Simulation summary

Compound	System	Method	¹⁷O HFC principal value A$_{ii}$ (lowest in magnitude) [MHz]	¹⁷O principal hyperfine coupling constant (middle by magnitude) [MHz]	Largest-magnitude principal value of the ¹⁷O hyperfine tensor [MHz]	Core-polarisation term of the isotropic ¹⁷O HFCC [MHz]
low quartz (silica)	$\mathrm{O_{i}}$-$\mathrm{O_{i}}$, charge +1, spin 1/2, about C2 symmetry, nucleus: O with 2 Si at 1.62 to 1.63 Å, 2.57 Å from the atom with the most spin, mean of 2 alike	HSE06 hybrid DFT	-4.50	-4.58	-11.8	1.57
baddeleyite-type hafnium oxide	$\mathrm{Mn_{Hf}}$ center, charge 0, spin 3/2, about C1 symmetry, nucleus: O with 1 Mn at 2.03 Å and 3 Hf at 2.16 to 2.27 Å, 2.03 Å from the atom with the most spin	HSE06 hybrid DFT	-0.77	-1.13	5.74	-1.48
corundum (alumina)	$\mathrm{V_{O}}$-$\mathrm{F_{O}}$, charge 0, spin 1/2, about C1 symmetry, nucleus: O with 4 Al at 1.84 to 1.98 Å, 3.79 Å from the atom with the most spin	HSE06 hybrid DFT	-28.8	-28.9	-37.2	1.55